First-principles data

GaBiSe (P21/m) by r2SCAN+D3(BJ) => Ga-site bond length averaged over the 4 nearest neighbours 2.553 angstrom
ordered Sc₀.₅Ga₀.₅N (Pmc2₁, orthorhombic), lattice fixed to that of ScAlN₂ by GGA-PBEsol (remark: doubtful) => Ga-site bond length averaged over the 4 nearest neighbours 1.983 angstrom
Sr₂GaBiO₆ (strontium gallium bismuth oxide) (C2/m, monoclinic) by r²SCAN => Ga-site bond length averaged over the 4 nearest neighbours 1.988 angstrom
ordered Na₃GaAs₁.₅P₀.₅ (Cm, monoclinic) by r²SCAN => Ga-site bond length averaged over the 4 nearest neighbours 2.504 angstrom
GaBrI₂ (Cm, monoclinic) by HSE06+D3 => Ga-site bond length averaged over the 4 nearest neighbours 2.534 angstrom
SrGa₂O₄ (strontium gallium oxide) (P2₁, monoclinic) by r²SCAN => Ga-site bond length averaged over the 4 nearest neighbours 1.843 angstrom
CuAu-ordered CuGaS₂ by r²SCAN (remark: doubtful: two programs disagree under PBEsol) => Ga-site bond length averaged over the 4 nearest neighbours 2.304 angstrom
CuHg2GaS4 (I-4) by r²SCAN (remark: doubtful: two programs disagree under PBEsol) => Ga-site bond length averaged over the 4 nearest neighbours 2.298 angstrom